compound, space group, system, functional, result
Rh2SnP, Pmmn, -, r2SCAN, reflectance (λ = 450 nm) 47 %; reflectance (λ = 550 nm) 54 %; reflectance (λ = 633 nm) 53 %; reflectance (λ = 650 nm) 53 %
Sc4Ir2Ag, R-3m, -, r2SCAN, volume per atom 19.3 Å3/atom
Zr5Ta, Cm, -, r2SCAN, second-order elastic constant C46 8.9 GPa
MnTi3Sn2(PO4)6, R3, -, r2SCAN+U, electron effective mass for density of states calculations 29 m0; conduction-band effective DOS at 300 K 3.9e+21 cm⁻³; splitting between the lowest CB and the next like-spin CB 0.00 eV; energy offset to the CBM of the other spin channel 0.01 eV; effective hole mass 29 m0; density of states effective mass of holes 17 m0
Cs3Ga3V4O16, P-1, -, r2SCAN, electron effective mass for density of states calculations 9.5 m0; conduction-band effective DOS at 300 K 7.3e+20 cm⁻³; energy distance from the lowest conduction band to the next 0.00 eV; effective hole mass 17 m0; density of states effective mass of holes 14 m0; N_v at 300 K 1.3e+21 cm⁻³
SrMgPdGa, R3m, -, r2SCAN, "width of the hyperbolic frequency range 0.00 eV; mean ε2 over 800–2500 nm (interband only, no Drude term) 29"
Bi2GeSe4, R-3m, -, r2SCAN+rVV10, NN Ge–Se separation 2.83 Å; NN Bi–Se separation 2.84 Å
Sc5Ni2Te, I4/mcm, -, r2SCAN, plasma frequency 1.56 eV; rms Fermi velocity ⟨v_F²⟩^(1/2) 1.92 ×10⁵ m/s; product of resistivity and mean free path 41.0 ×10⁻¹⁶ Ω m²; plasma frequency along the direction where it is lowest 1.37 eV; maximum plasma energy ħω_p 1.65 eV; ρλ product along the best axis 37.6 ×10⁻¹⁶ Ω m²
ScZnIn2, Ama2, -, r2SCAN, 400–700 nm absorption cross section per volume of a sphere in water in the small-particle limit 14 μm²/μm³; 700–1350 nm absorption cross section per volume of a sphere in water in the small-particle limit 3.3 μm²/μm³
MgCu2Ga, Fm-3m, -, r2SCAN, real part of the dielectric function at 633 nm 13; imaginary permittivity ε″ at 633 nm 15
Ca3Ag2In, Cmmm, -, r2SCAN, average Bader charge of Ca 1.33 e; average Bader charge of Ag -1.29 e; average Bader charge of In -1.41 e
Ca2Ga5Sn, Cmcm, 119Sn Mössbauer spectrum, r2SCAN, isomer shift at Sn nuclei (CaSnO3 or SnO2 standard) 1.85 mm/s; tin quadrupole splitting Δ 0.98 mm/s; tin electric field gradient (V_zz) -11.8 ×10²¹ V/m²; Sn-site field-gradient asymmetry parameter 0.07